crystal, case, functional, remark, reaction energy of ligand uptake [eV]
fluorinated (-111) surface of monoclinic HfO2 with 18.3 F atoms per nm², "reaction Hf* + N2H4(g) → Hf(N2H4)* at a top Hf atom (originally bonded to 6 F; already out on the surface, 6.3 Å from its lattice site), in a rebuilt form of the surface, 1.31 nm² cell", rev-vdW-DF2//r2SCAN+rVV10, "not checked against measurements; the surface has many rebuilt forms, and lower ones may exist; the surface is metastable, as it has a lower form", -1.23